{"compound": "Si(001)-(2×1), bare except at the reaction site", "system": "reaction BCl* → B* + Cl* (decomposition of an adsorbed fragment; the group's Cl moves to a surface Si atom that is bonded to its site) bridging neighbouring atoms of two dimers in one row (Si and Si), lateral cell area of 2.36 nm²", "method": "RPBE//r2SCAN+rVV10", "remark": "r2SCAN+rVV10 missed its lab check on barriers; a state with two lone dangling bonds may have a lower, spin-polarized form; the surface rearranged as it relaxed", "E_act [eV]": 1.07, "energy barrier of the reverse step [eV]": 1.13}
{"compound": "amorphous SiO2 with a surface OH concentration of 4.1 × 10¹⁴ cm⁻²", "system": "etch step (*O)3Si(OH) + H2O(g) + H2O(g) → (*O)2Si(OH)2 + *OH + H2O(g) (H2O breaking the Si-O back bond, with a second H2O as the proton's relay), site with one Si atom initially bonded to four O atoms (1.59, 1.61, 1.64, 1.65 Å), 1.45 nm² surface cell", "method": "HSE06-D3(BJ)//r2SCAN+rVV10", "remark": "r2SCAN+rVV10 missed its lab check on barriers; a higher saddle may lie on the way; one patch of a glass that a learned potential made; one site of one small amorphous model; the surface is metastable, as it has a lower form", "Ea from the adsorbed state [eV]": 1.47, "ETS − E_separated reactants [eV]": 0.13, "reverse barrier from the adsorbed products [eV]": 1.74}
{"compound": "Si0.5Ge0.5(100)-(2×1), with one H on each dimer atom", "system": "etch step (*Ge)Ge(OH)3 + H2O(g) → *GeH + Ge(OH)4(g) (H2O breaking the last Ge-Ge back bond; once the site has reacted with 2 H2O), A = 1.22 nm² per surface cell", "method": "RPBE//r2SCAN+rVV10", "remark": "r2SCAN+rVV10 missed its lab check on barriers; one random arrangement of the alloy", "Ea from the adsorbed state [eV]": 1.57, "ETS − E_separated reactants [eV]": 1.39, "reverse barrier from the adsorbed products [eV]": 1.47}
{"compound": "beta-Si3N4 (0001) with 6.0 OH and 6.0 NH groups per nm²", "system": "reaction O-H* + HfCp(OMe)3 → O-Hf(C5H5)(OMe)2* + MeOH (HfCp(OMe)3 = (cyclopentadienyl)trimethoxohafnium), slab cell with a surface area of 1.50 nm²", "method": "rev-vdW-DF2//r2SCAN+rVV10", "remark": "r2SCAN+rVV10 missed its lab check on barriers; the slab has a lower form", "activation barrier relative to the adsorbed state [eV]": 0.31, "energy of the transition state with respect to the separated reactants [eV]": -0.72}